Simulation summary

| Formula | Space group | System | Method | Remark | Result |
|---|---|---|---|---|---|
| ScAu2AgGa2 | P-3m1 | Hf substituting for Sc, 1 in 6 | r2SCAN+SOC | - | electronic DOS in a window of about ±0.4 eV centered on the Fermi energy 0.422 states/eV per atom |
| dhcp FeH(11-20) | - | 3.9 Å thick film | GGA-PBEsol | - | surface energy 2.4 J m⁻² |
| GaZnAg3Mg | P21/m, no. 11 | - | r²SCAN | - | calculated bandgap energy 0.0 eV |
| Fe2PVO7 | - | (010) film, about 8 Å thick ({11-20} on the underlying hexagonal axes), with S for the outermost O | HSE | - | net spin moment 0.7 μ_B/atom |
| TiGa2F8 | C2/m | (010) surface, 3.4 Å film | HISS+SOC | doubtful: it includes the strain energy of another functional's geometry | surface energy 0.7 J m⁻² |
| HgCdCa2Ge2 | P-4m2, no. 115 | - | LAK | - | electronic DOS in a window of about ±0.4 eV centered on the Fermi energy 0.214 states/eV per atom |
| LiKS(11-20) | P63/mmc, no. 194 | 10.4 Å thick film | r2SCAN+D3(BJ)-ATM | - | electron affinity 1.5 eV |
| SnZnPSb | I212121, no. 24 | C_P defect, 1/8 substitution | r²SCAN | - | unit-cell parameter a 5.869 Å; cell parameter along the b axis 5.896 Å; c 12.04 Å; mean dopant–neighbour distance over the 4 closest atoms 2.132 Å; relative change in volume per atom -2.961 % |
| Al6Cu2AgNi(11-20) | P3m1, no. 156 | 4.1 Å thick film | GGA-PBEsol | - | work function Φ 4.6 eV |
| CrPd6Zn | Pmmm | Au substituting for Zn, 1 in 4 | GGA-PBEsol | - | electronic DOS in a window of about ±0.4 eV centered on the Fermi energy 1.030 states/eV per atom; net μ_spin per cell 0.000 μB; maximum local spin moment 2.776 μB |
| W3Mo2 | Fmmm | (010) surface, 4.5 Å film | GGA-PBEsol | - | surface energy 3.3 J m⁻² |
| InGaAl3As5 | Cm | (010) surface, 4.1 Å film | HSE | - | calculated bandgap energy 2.5 eV |
| AlAuScLi | F-43m, no. 216 | - | r²SCAN | - | unit-cell parameter a 6.401 Å |
| Cd2Zn4S3Te3 | P3m1 | neutral S vacancy (next to 4 Zn), 48-atom cell | GGA-PBEsol | - | calculated energy gap between occupied and unoccupied states 0.163 eV |
| Y8C4Bi | C2/m, no. 12 | neutral V_Y defect (site 2 of 4), 26 atoms per supercell | HSE12s | - | electronic DOS in a window of about ±0.4 eV centered on the Fermi energy 0.501 states/eV per atom |
| InZrSc | P63/mmc, no. 194 | - | r2SCAN+D3(BJ)-ATM | doubtful: the cells may differ in a second way, such as a distortion that only some of them made, so their differences needn't come from the stated change | electronic DOS in a window of about ±0.2 eV centered on the Fermi energy 1.328 states/eV per atom |